We ran PBEsol + Boltzmann transport with a constant relaxation time on HfRuGe (P6̄2m) (DFT-r2SCAN optimised crystal structure) (remark: the same calculation in r2SCAN missed its lab check on Hall coefficients for a constant mean free path; a component's sign depends on the scattering that is assumed; so anisotropic that a polycrystal's value can lie far from the mean) and found that its initial slope dρ_H/dB of the ordinary Hall resistivity for B ∥ a at 295 K (negative if electron-like) is 0.377 ×10⁻¹⁰ m³/C, its weak-field ordinary Hall constant at 295 K for a c-axis field (positive if hole-like) is -15.0 ×10⁻¹⁰ m³/C and its ordinary Hall effect (OHE) coefficient averaged over orientations at 295 K (weak field, negative for electrons) is -4.75 ×10⁻¹⁰ m³/C.

We ran r2SCAN with spin–orbit coupling + Boltzmann transport with a constant mean free path on WAl₄ (Cm) (r2SCAN-relaxed structure, c < a < b) (remark: the same calculation in r2SCAN missed its lab check; the mean Hall coefficient's sign depends on the scattering that is assumed; so anisotropic that a polycrystal's value can lie far from the mean) and found that its ordinary Hall effect (OHE) coefficient averaged over orientations at 295 K (weak field, negative for electrons) is 3.09 ×10⁻¹⁰ m³/C.

We ran LAK + Boltzmann transport with a constant relaxation time on BaSi (Cmcm) (r2SCAN-relaxed structure, c < a < b) (remark: the same calculation in r2SCAN missed its lab check on Hall coefficients for a constant mean free path; the mean Hall coefficient's sign depends on the scattering that is assumed; so anisotropic that a polycrystal's value can lie far from the mean) and found that its initial slope dρ_H/dB of the ordinary Hall resistivity for B ∥ a at 295 K (negative if electron-like) is -46.1 ×10⁻¹⁰ m³/C, its ordinary low-field Hall coefficient R_H for B ∥ b at 295 K (negative for electrons) is 211 ×10⁻¹⁰ m³/C, its weak-field ordinary Hall constant at 295 K for a c-axis field (positive if hole-like) is -19.6 ×10⁻¹⁰ m³/C and its ordinary Hall effect (OHE) coefficient averaged over orientations at 295 K (weak field, negative for electrons) is 48.5 ×10⁻¹⁰ m³/C.

When Sr₂Pd₂Al (Fdd2) (r2SCAN-relaxed structure, c < a < b) is calculated with LAK + Boltzmann transport with a constant relaxation time (remark: the same calculation in r2SCAN missed its lab check on Hall coefficients for a constant mean free path; the mean Hall coefficient's sign depends on the scattering that is assumed), the initial slope dρ_H/dB of the ordinary Hall resistivity for B ∥ a at 295 K (negative if electron-like) is -7.07 ×10⁻¹⁰ m³/C, the ordinary low-field Hall coefficient R_H for B ∥ b at 295 K (negative for electrons) is 1.95 ×10⁻¹⁰ m³/C, the weak-field ordinary Hall constant at 295 K for a c-axis field (positive if hole-like) is -13.4 ×10⁻¹⁰ m³/C and the ordinary Hall effect (OHE) coefficient averaged over orientations at 295 K (weak field, negative for electrons) is -6.17 ×10⁻¹⁰ m³/C.